Calculated properties

Formula  Symmetry  Method  Surface energy γ [J/m2]
(1 1 1) Bi3 O11 Ru3 surface  Pn-3, #201  DFT (r2SCAN)  1.1